Calculated properties

Calculations on tetragonal BaAg$_{2}$Bi$_{2}$ intermetallic (space group I4/mmm, No. 139) with r2SCAN+rVV10 yield a real part ε$_{1}$ of the complex permittivity for 633 nm light of 3.3 and an imaginary permittivity ε″ at 633 nm of 12.